When the Ru-Cu-Al compound RuCu₂Al [F4̄3m, no. 216] is calculated with AM05, the avg. Fermi velocity vF is 5.054 10⁵ m/s. We ran PBE on D022 VAl₃ [I4/mmm, no. 139] (+1.5% uniaxial deformation along [110]) and found that its avg. Fermi velocity vF is 2.103 10⁵ m/s.